Cl-covered Ni(111) surface (atomic Cl adlayer), cell cross-section 0.85 nm^2 | r2SCAN+rVV10//rev-vdW-DF2 (remark: not checked against measurements) | E_f per adsorbate at 1.2 nm⁻² (average, referenced to Cl2(g)): -2.65 eV | E_f per adsorbate at 3.5 nm⁻² (average, referenced to Cl2(g)): -2.67 eV | E_f per adsorbate at 4.7 nm⁻² (average, referenced to Cl2(g)): -2.69 eV | E_f per adsorbate at 5.9 nm⁻² (average, referenced to Cl2(g)): -2.58 eV | E_f per adsorbate at 7.1 nm⁻² (average, referenced to Cl2(g)): -2.47 eV | E_f per adsorbate at 8.3 nm⁻² (average, referenced to Cl2(g)): -2.39 eV